First-principles data

trigonal Cs1 H1 Na1 P1 [P3m1], at 3 GPa / r2SCAN+D4 (remark: without LO-TO splitting) / top zone-centre optical mode: 2264 cm⁻¹
rhombohedral Be1 Cl6 Ge1 K2 [R3] / GGA-PBEsol / lowest zone-center optical phonon frequency (negative if imaginary): 36.57 cm⁻¹ / mean high-frequency relative permittivity: 2.609 / orientationally averaged refractive index in the long-wavelength limit: 1.615 / optical birefringence (extraordinary minus ordinary): -0.072
orthorhombic As1 Bi2 Mg4 O12 P1 [Amm2] / GGA-PBEsol / mean high-frequency relative permittivity: 3.643 / orientationally averaged refractive index in the long-wavelength limit: 1.909
GaAl4N5 [I-4], at 5 GPa / r²SCAN / (V − V_0)/V_0: -2.262 %
monoclinic As1 Ba4 Br1 Cl1 Rh1 [P2/m], +2% uniaxial strain along [010], other dimensions held / GGA-PBEsol (remark: doubtful) / ε_s: 25
Mg7S3Te4 [Imm2] / GGA-PBEsol / computed bandgap energy: 1.6 eV
Cr3Si-type Mo3Sn, +1.6% biaxial strain in the (110) plane, other dimensions held / PET-MAD-S 1.6 (machine-learned potential) / lowest zone-center optical phonon frequency (negative if imaginary): 96.31 cm⁻¹
Sc3AlO [Cmmm] / r²SCAN / bulk resistivity at room temperature: 42 μΩ cm
monoclinic Al2 As1 In2 P1 Sb2 [C2] / GGA-PBEsol (remark: doubtful) / ε_s: 15
AgAl3 [P21/m] / OFR2 / density of electronic states g(E) within roughly 0.2 eV on either side of the Fermi level: 0.348 states/eV per atom
tetragonal Ba1 O8 Sr1 W2 [I-4] / r²SCAN / heat of formation: -2.9 eV per atom
monoclinic aluminum telluride [Cc], at 0.5 GPa / r²SCAN / ε_s: 10
tetragonal Al4 In1 N5 [I-4] / GGA-PBEsol / ε_s: 9
monoclinic Al1 Ga2 In1 O6 [Cm] / r²SCAN / heat of formation: -2.3 eV per atom
orthorhombic F1 I3 K2 V1 [Immm] / optB88-vdW / net magnetization: 0.4 μB per atom
layered hexagonal MgMoN2, +2.4% biaxial strain in the (11-20) plane / HSE / computed bandgap energy: 1.3 eV